According to ωB97M-V//ωB97X-D3(BJ), the gas-phase ligand exchange Rh(C2H4)2(acac) + Al(CH3)3 → Rh(C2H4)2(CH3) + Al(acac)(CH3)2 (acac: acetylacetonate) (remark: not checked against measurements; one step's saddle wasn't found in DFT; a far lower saddle may exist) has a transition-state enthalpy at 298 K (relative to the separated reactants, singlet path, step 2 of 2) of -73.9 kJ/mol.
According to r²SCAN-D4//ωB97X-D3(BJ), the gas-phase reaction Ru(C2H5)Cp(CO)2 + SiH(OSiH3)3 → RuHCp(CO)2 + Si(OSiH3)3(CH2CH3) (second reactant: a molecular model of a hydride; surface modeled: silica) (remark: not checked against measurements; DFT didn't confirm the whole path; part of the path wasn't followed, so the barrier may be higher) has a transition-state enthalpy at 298 K (relative to the separated reactants, singlet path) of 162.9 kJ/mol.
According to PW6B95-D3(BJ)//ωB97X-D3(BJ), the gas-phase reaction WCl5 + Si(OCH3)(OSiH3)3 → W(OSi(OSiH3)3)Cl4 + CH3Cl (second reactant: a molecular model of a methoxy group; surface modeled: silica) (remark: not checked against measurements; strong spin-orbit coupling is left out) has a transition-state enthalpy at 298 K (relative to the separated reactants, doublet path, step 2 of 2) of 40.0 kJ/mol.
At the PW6B95-D3(BJ)//ωB97X-D3(BJ) level, the vapor-phase ligand metathesis of MoF6 with AlH(CH3)2 giving MoHF5 and Al(CH3)2F (remark: not checked against measurements) shows a transition-state enthalpy at 298 K (relative to the separated reactants, singlet path, step 1 of 2) of -10.5 kJ/mol.
At the PW6B95-D3(BJ)//ωB97X-D3(BJ) level, the vapor-phase ligand metathesis of Ir(CH2CHCH2)(CO)3 with Si2H6 giving IrH(CO)3 and CH2CHCH2SiH2SiH3 (remark: not checked against measurements; part of the path wasn't followed, so the barrier may be higher; one step's saddle wasn't found in DFT) shows a transition-state enthalpy at 298 K (relative to the separated reactants, singlet path, step 2 of 2) of 89.3 kJ/mol.
At the PW6B95-D3(BJ)//ωB97X-D3(BJ) level, the gas-phase reaction between MoO2Cl2 and HCHO yielding the addition product Mo(HCOO)(OH)Cl2 (remark: not checked against measurements) shows a transition-state enthalpy at 298 K (relative to the separated reactants, singlet path, step 1 of 2) of 67.0 kJ/mol.
According to ωB97M-V//ωB97X-D3(BJ) (ωB97X-V for some structures), the gas-phase oxygen transfer Ru(PhEt) + N2O → RuO(PhEt) + N2 (PhEt: ethylbenzene) (remark: this method missed its lab check on activation energies; a lower saddle may exist) has a transition-state enthalpy at 298 K (relative to the separated reactants, triplet path, step 2 of 2) of -79.9 kJ/mol.
According to r²SCAN-D4//ωB97X-D3(BJ), the gas-phase ligand exchange Ni(CH2CHCH2)Cp + SiH3N(CH3)2 → Ni(N(CH3)2)Cp + SiH3CH2CHCH2 (remark: not checked against measurements; spin-contaminated; part of the path wasn't followed, so the barrier may be higher) has a transition-state enthalpy at 298 K (relative to the separated reactants, singlet path) of 143.4 kJ/mol.
According to r²SCAN-D4//ωB97X-D3(BJ), the gas-phase silylation reaction RhCl(CO)2 + Si2Cl6 → Rh(SiCl3)(CO)2 + SiCl4 (remark: not checked against measurements) has a transition-state enthalpy at 298 K (relative to the separated reactants, singlet path, step 2 of 2) of -79.6 kJ/mol.
According to PBE0-D3(BJ)//ωB97X-D3(BJ), the gas-phase silylation Pt(CH3)2(cod) + SiH4 → Pt(SiH3)(CH3)(cod) + CH4 (cod: 1,5-cyclooctadiene) (remark: not checked against measurements) has a transition-state enthalpy at 298 K (relative to the separated reactants, singlet path, step 1 of 2) of 51.2 kJ/mol.
According to PW6B95-D3(BJ)//ωB97X-D3(BJ), Rh(CH2CHCH2)(CO)2 + HI → RhI(CO)2 + CH3CHCH2 (gas-phase protonolysis) (remark: the same calculation in ωB97M-V missed its lab check on activation energies) has a transition-state enthalpy at 298 K (relative to the separated reactants, singlet path, step 1 of 2) of 17.1 kJ/mol.
At the PBE0-D3(BJ)//ωB97X-D3(BJ) level, the gas-phase oxidative addition NbCp(CO)3 + H2 → NbH2Cp(CO)3 (remark: the same calculation in ωB97M-V missed its lab check on activation energies) shows a transition-state enthalpy at 298 K (relative to the separated reactants, singlet path, step 2 of 2) of -61.9 kJ/mol.
According to PW6B95-D3(BJ)//ωB97X-D3(BJ) (ωB97X-V for some structures), the gas-phase reaction WCl5 + Si(NH2)4 → W(NHSi(NH2)3)Cl4 + HCl (second reactant: a molecular model of an amino group; surface modeled: silicon nitride) (remark: not checked against measurements; another of the model's groups binds in the highest saddle, which may lie too low; a far lower saddle may exist; strong spin-orbit coupling is left out) has a transition-state enthalpy at 298 K (relative to the separated reactants, doublet path, step 1 of 2) of -19.4 kJ/mol.
At the ωB97M-V//ωB97X-D3(BJ) level, the vapor-phase ligand metathesis of IrF6 with Zn(C2H5)2 giving Ir(C2H5)F5 and Zn(C2H5)F (remark: not checked against measurements; one step's saddle wasn't found in DFT; strong spin-orbit coupling is left out) shows a transition-state enthalpy at 298 K (relative to the separated reactants, quartet path, step 2 of 2) of -138.2 kJ/mol.
According to PBE0-D3(BJ)//ωB97X-D3(BJ), the gas-phase reaction Hf(CH3O)(MeCp)2(CH3) + Si(NH2)4 → Hf(MeCp)2(CH3)(NH2) + Si(NH2)3(OCH3) (second reactant: a molecular model of an amino group; surface modeled: silicon nitride) (remark: not checked against measurements) has a transition-state enthalpy at 298 K (relative to the separated reactants, singlet path, step 1 of 2) of 6.2 kJ/mol.
According to PBE0-D3(BJ)//ωB97X-D3(BJ), the gas-phase ligand exchange Rh(CH2CHCH2)(CO)2 + BH3 → RhH(CO)2 + BH2CH2CHCH2 (remark: not checked against measurements) has a transition-state enthalpy at 298 K (relative to the separated reactants, singlet path, step 2 of 2) of -31.9 kJ/mol.
At the PBE0-D3(BJ)//ωB97X-D3(BJ) level, the gas-phase reaction Si(CH3)3(N(CH3)2) + Si(NH2)4 → Si(CH3)3(NH2) + Si(NH2)3(N(CH3)2) (second reactant: a molecular model of an amino group; surface modeled: silicon nitride) (remark: not checked against measurements) shows a transition-state enthalpy at 298 K (relative to the separated reactants, singlet path, step 2 of 2) of 101.8 kJ/mol.
At the ωB97M-V//ωB97X-D3(BJ) level, the gas-phase reaction SiCl(CH3)3 + Si(NH2)(OSiH3)3 → Si(CH3)3(NH2) + SiCl(OSiH3)3 (second reactant: a molecular model of an amino group on oxide; surface modeled: silicon oxynitride) (remark: not checked against measurements) shows a transition-state enthalpy at 298 K (relative to the separated reactants, singlet path, step 1 of 2) of 72.7 kJ/mol.
At the PBE0-D3(BJ)//ωB97X-D3(BJ) level, the gas-phase reaction HfI4 + HOSiH2OSiH2OH → Hf(OSiH2OSiH2OH)I3 + HI (path: proton relay through the neighboring OH; second reactant: a molecular model of a pair of neighbouring silanols; surface modeled: silica) (remark: not checked against measurements; the direct proton transfer may be lower) shows a transition-state enthalpy at 298 K (relative to the separated reactants, singlet path, step 1 of 2) of -30.2 kJ/mol.
At the PW6B95-D3(BJ)//ωB97X-D3(BJ) level, the gas-phase ligand exchange Pt(CH3)2(cod) + AlH3 → PtH(CH3)(cod) + AlH2(CH3) (cod: 1,5-cyclooctadiene) (remark: not checked against measurements; one step's saddle wasn't found in DFT) shows a transition-state enthalpy at 298 K (relative to the separated reactants, singlet path, step 1 of 2) of -60.8 kJ/mol.
At the PW6B95-D3(BJ)//ωB97X-D3(BJ) level, the gas-phase oxidative addition Ru(dmbd)(CO)2 + H2 → RuH2(dmbd)(CO)2 (dmbd: 2,3-dimethylbutadiene) (remark: the same calculation in ωB97M-V missed its lab check on activation energies; a lower saddle may exist) shows a transition-state enthalpy at 298 K (relative to the separated reactants, singlet path, step 2 of 2) of -35.1 kJ/mol.
According to PBE0-D3(BJ)//ωB97X-D3(BJ), vapor-phase SiH2 insertion into a bond of HfF4 producing Hf(SiH2F)F3 (remark: the same calculation in ωB97M-V missed its lab check on activation energies) has a transition-state enthalpy at 298 K (relative to the separated reactants, singlet path, step 2 of 2) of -120.0 kJ/mol.
According to ωB97M-V//ωB97X-D3(BJ), the gas-phase ligand exchange RhF6 + Al(CH3)3 → Rh(CH3)F5 + Al(CH3)2F (remark: not checked against measurements; one step's saddle wasn't found in DFT) has a transition-state enthalpy at 298 K (relative to the separated reactants, quartet path, step 2 of 2) of -351.0 kJ/mol.
According to PBE0-D3(BJ)//ωB97X-D3(BJ), the vapor-phase ligand metathesis of SiF4 with AlH(CH3)2 giving SiHF3 and Al(CH3)2F (remark: not checked against measurements) has a transition-state enthalpy at 298 K (relative to the separated reactants, singlet path, step 2 of 2) of -25.7 kJ/mol.
At the PBE0-D3(BJ)//ωB97X-D3(BJ) level, the gas-phase ligand exchange Mo(CH2CHCH2)Cp(CO)2 + Al(CH3)3 → Mo(CH2CHCH2)(CH3)(CO)2 + Al(CH3)2Cp (remark: not checked against measurements) shows a transition-state enthalpy at 298 K (relative to the separated reactants, singlet path, step 1 of 2) of 141.9 kJ/mol.
At the PW6B95-D3(BJ)//ωB97X-D3(BJ) level, the gas-phase silylation Ir(MeCp)(cod) + SiH4 → Ir(SiH3)(cod) + MeCpH (MeCpH: 1-methylcyclopentadiene, cod: 1,5-cyclooctadiene) (remark: not checked against measurements) shows a transition-state enthalpy at 298 K (relative to the separated reactants, singlet path, step 1 of 2) of 95.0 kJ/mol.
At the ωB97M-V//ωB97X-D3(BJ) level, the vapor-phase ligand metathesis of Ta(CH3)3Cl2 with AlH3 giving TaH(CH3)2Cl2 and AlH2(CH3) (remark: not checked against measurements; one step's saddle wasn't found in DFT) shows a transition-state enthalpy at 298 K (relative to the separated reactants, singlet path, step 2 of 2) of -46.6 kJ/mol.
According to ωB97M-V//ωB97X-D3(BJ), the gas-phase oxidative addition RhCp + SiH2Cl2 → Rh(SiH2Cl)CpCl (remark: this method missed its lab check on activation energies) has a transition-state enthalpy at 298 K (relative to the separated reactants, singlet path, step 2 of 2) of -112.3 kJ/mol.
According to r²SCAN-D4//ωB97X-D3(BJ), the gas-phase oxidative addition of H2 to Pt(CH3)2(CO) to form PtH2(CH3)2(CO) (remark: the same calculation in ωB97M-V missed its lab check on activation energies; strong spin-orbit coupling is left out) has a transition-state enthalpy at 298 K (relative to the separated reactants, triplet path, step 2 of 2) of 168.3 kJ/mol.
At the r²SCAN-D4//ωB97X-D3(BJ) level, the gas-phase protolysis Pt(CH3)3Cp + HCl → Pt(CH3)2CpCl + CH4 (remark: the same calculation in ωB97M-V missed its lab check on activation energies) shows a transition-state enthalpy at 298 K (relative to the separated reactants, singlet path, step 1 of 2) of 103.2 kJ/mol.
At the PW6B95-D3(BJ)//ωB97X-D3(BJ) level, the gas-phase ligand exchange Cu(iPr-amd) + SiH3N(CH3)2 → Cu(N(CH3)2) + SiH3N(C(CH3)(NCH(CH3)2))(CH(CH3)2) (iPr-amd: N,N'-diisopropylacetamidinate) (remark: not checked against measurements) shows a transition-state enthalpy at 298 K (relative to the separated reactants, singlet path, step 1 of 2) of -67.6 kJ/mol.
At the r²SCAN-D4//ωB97X-D3(BJ) level, the gas-phase reaction between MoO2I2 and SiCl3 yielding MoO2I and SiCl3I by abstraction (remark: the same calculation in ωB97M-V missed its lab check on activation energies; the saddle lies below the separated products; part of the path wasn't followed, so the barrier may be higher) shows a transition-state enthalpy at 298 K (relative to the separated reactants, doublet path) of -10.6 kJ/mol.